| compound | functional | average volume per atom [Å³/atom] |
|---|---|---|
| CuAu-I GaAlAs2 | GFN1-xTB (tight binding) | 22.8 |